When the etch step (*Ge)SiF3 → *GeF + SiF2(g) (SiF2 leaving) on H-covered Ge(111) with one adatom bound to each topmost Ge (1.25 nm² surface cell) is calculated with r2SCAN+rVV10 (remark: not checked against measurements), the reaction energy to the pre-desorption adsorbed state is 2.72 eV.
When the etch step *TiBr + *Br → TiBr2(g) (the Ti is an adatom, and takes Br from the terrace) on (0001) surface of titanium carrying 0.8 Br per nm² on the terrace (1.19 nm² surface cell) is calculated with r2SCAN+rVV10 (remark: not checked against measurements; other bonds change too; r2SCAN+rVV10's magnetism here may be an artefact), the energy change of the surface reaction up to the adsorbed products, without desorption is 0.00 eV.
When the reaction CH3OH* → CH2OH* + H* on Ru(0001) precovered with 2.0 CH2CHCHCH2 per nm² (1.02 nm² cell) is calculated with rev-vdW-DF2 (remark: not checked against measurements), the energy of reaction with all species adsorbed separately is -0.21 eV.
We ran RPBE//rev-vdW-DF2 on loss of N(CH3)3 from surface-bound AlH3(N(CH3)3), giving AlH3* + N(CH3)3*, on Al/Ru-terminated RuAl(110) (remark: this method puts whole depositions too far uphill) and found that its energy of reaction with all species adsorbed separately is 0.31 eV.